Simulation summary

| crystal | symmetry | system | method | result | measured |
|---|---|---|---|---|---|
| Bi2CuFeO6 | R3, no. 146 | - | r²SCANh | net spin moment 0.30 μ_B/atom | - |
| Mn3CrSe6 | R-3 | (11-20) surface | r2SCAN meta-GGA | surface energy σ 0.50 J/m^2 | - |
| Ti3Ta2C4 | C2/m, no. 12 | - | Ziman's formula (on r²SCAN's electron-phonon coupling, with PBEsol's spin-orbit correction) | phonon-limited TCR at 300 K (r2SCAN, including any SOC correction) 0.465 % per K | - |
| CuAlSiSe4 | I-4 | - | r2SCAN meta-GGA | mass per unit volume 4.43 g cm⁻³; E_compound − E_competing phases 9 meV atom⁻¹; cohesive energy 3.83 eV atom⁻¹ | CuAlSiSe4 (tetragonal): density = 4.23 g/cm³ |
| ScFe3Si2 | P6/mmm, no. 191 | - | r²SCAN, with independent particles | Im(ñ) of the film at 193 nm 2.10; film refractive index at 193 nm 1.93 | - |
| La3Ge2Cl | Immm, no. 71 | - | Boltzmann equation in r²SCAN | off-diagonal fraction κOD/κL at 300 K (BTE, r2SCAN) 1.40 %; average relative linewidth ⟨Γ/ω⟩ at 300 K from the r2SCAN phonon Boltzmann equation 1.08 % | - |
| (131) Lu3CO2 surface | C2/c, no. 15 | - | r2SCAN meta-GGA | work function φ 2.67 eV | - |
| (101) Ba2AsCl surface | I41/amd, no. 141 | - | r2SCAN meta-GGA | surface energy σ 0.37 J/m^2 | - |
| Rh6Sn3B2Bi2 | P-62m | (11-20) surface | r2SCAN meta-GGA | surface energy σ 1.04 J/m^2 | - |
| Zr6P2N | C2/m, no. 12 | - | r2SCAN meta-GGA | ΔEf -1.25 eV atom⁻¹ | - |
| double perovskite barium indium niobate | - | - | r2SCAN meta-GGA | r2SCAN phonon thermal conductivity in the a direction at 300 K from Boltzmann transport theory 5.61 W m⁻¹ K⁻¹; b-axis κl at T = 300 K obtained by solving the BTE with the r²SCAN functional 5.61 W m⁻¹ K⁻¹; r2SCAN BTE lattice thermal conductivity along c at 300 K 5.61 W m⁻¹ K⁻¹; mean free path above which phonons carry half of the heat at 300 K (Boltzmann transport, r²SCAN) 9.0 nm; isotope-pure κph at T = 300 K, averaged over directions (BTE, r2SCAN) 5.62 W m⁻¹ K⁻¹; four-phonon contribution to the total scattering rate of heat-carrying phonons at 300 K (BTE, r2SCAN) 13.9 % | - |
| CuFeO3 | C2/m, no. 12 | - | r²SCAN+U | G 79 GPa; Young's modulus 203 GPa | - |
| pyroxene-type BiGaO3 | - | - | r²SCAN with the gap of HSE06, with independent particles | Im(ñ) of the film at 532 nm 0.00; film refractive index at 532 nm 2.21 | - |
| MgCo2O4 (magnesium cobaltite) | Fd-3m, no. 227 | temperature: 300 | Boltzmann equation in PET-MAD, on a structure that the potential relaxed and DFT didn't | fractional contribution of the wave-like channel to κph at T = 300 K from the BTE using a machine-learning potential (MLP) 1.49 %; relative weight of the four-phonon channel in the scattering of phonons that carry heat, from MLIP-based Boltzmann transport at 300 K 2.1 %; MLIP-BTE mean free path Λ50 at 50% thermal conductivity accumulation at 300 K 205.3 nm; κL along a at 300 K (MLIP, BTE) 73.68 W m⁻¹ K⁻¹; MLIP-based phonon thermal conductivity in the b direction at 300 K from Boltzmann transport theory 73.68 W m⁻¹ K⁻¹; phonon thermal conductivity along the c axis at 300 K from the BTE with an ML potential 73.68 W m⁻¹ K⁻¹ | - |
| PbGeTe2 | Pm, no. 6 | - | r²SCAN+rVV10 | calculated energy band gap 0.76 eV | - |
| Ti5Al2CN2 | R-3m | - | rev-vdW-DF2 | mass per unit volume 4.38 g cm⁻³; E_compound − E_competing phases 18 meV atom⁻¹; density of states at the Fermi level 0.44 per eV per atom | - |
| Nb3Te2 | I4/mmm, no. 139 | - | r2SCAN meta-GGA | net spin moment 0.00 μ_B/atom | - |
| YPdAl | Pnma | - | r2SCAN meta-GGA | average volume per atom 19.8 Å³/atom | - |
| Mg2ZnTe3 | Cc, no. 9 | - | evGW0 from r²SCAN | minimum direct band gap (evGW0) 3.62 eV | - |
| Mg2Ga2S5 | P-3m1, no. 164 | - | Boltzmann equation in r²SCAN+rVV10 | off-diagonal fraction κOD/κL at 300 K (BTE, r2SCAN) 1.84 %; κ_lat anisotropy (most conductive over least conductive direction) at T = 300 K in r2SCAN with a dispersion correction 9.5; κ_lat along the lowest-conductivity axis (T = 300 K, BTE, r²SCAN) 1.49 W m⁻¹ K⁻¹; mode-averaged phonon linewidth normalized by frequency at 300 K in r2SCAN with van der Waals corrections 1.4 %; lattice thermal conductivity (κxx + κyy + κzz)/3 at 300 K (r2SCAN, BTE) 9.91 W m⁻¹ K⁻¹ | - |
| KC2N3 (potassium dicyanamide) | P21/c, no. 14 | - | HSE06 hybrid DFT | calculated energy band gap 5.01 eV | - |
| Na3LiTeO5 | P-1, no. 2 | - | HSE06 hybrid DFT | HSE06 lattice thermal conductivity in the a direction at 300 K from the phonon BTE 2.98 W m⁻¹ K⁻¹; BTE-calculated LTC along the b axis at 300 K using HSE06 3.35 W m⁻¹ K⁻¹; lattice thermal conductivity along the c axis at 300 K (BTE, HSE06) 2.41 W m⁻¹ K⁻¹; phonon MFP at 50% of cumulative κL at 300 K from the HSE06 Boltzmann transport equation 22.7 nm; direction-averaged LTC in the isotopically pure limit at 300 K (phonon BTE at the HSE06 level) 2.96 W m⁻¹ K⁻¹; τ_4ph⁻¹/τ_tot⁻¹ for heat-carrying phonons at T = 300 K (HSE06, Boltzmann equation) 9.6 % | - |
| (CH3NH3)2HgBr4 | Cmce, no. 64 | - | HSE06+D3 | ΔEf -0.44 eV atom⁻¹ | - |
| LiYTe2 | R-3m, no. 166 | temperature: 300 | Boltzmann equation in r²SCAN | average relative linewidth ⟨Γ/ω⟩ at 300 K from the r2SCAN phonon Boltzmann equation 28.40 % | - |